DFT results

With r2SCAN, we obtain for an In atom (bonded to 5 O and 1 H; to 6 O without the defect; 2.33 Å from the defect) at an O vacancy holding one H (charge +1; as H on metal; the missing O was bonded to 4 In; nearest metals In at 2.0 Å, In at 2.3 Å, In at 2.4 Å, In at 2.5 Å and In at 3.3 Å) in amorphous In-Ga oxide (In:Ga = 2:1) (remark: not checked against measurements; a learned potential made the glass; includes a lasting rearrangement of the glass; without the cell's charged background, about 0.2 eV higher per unit of positive charge; with the core hole its sign may differ) an In 1s binding energy shift in the initial-state approximation, relative to the In mean in the pristine film of 0.00 eV and an In 1s binding energy shift in the initial-state approximation, relative to the same atom without the defect of 0.51 eV.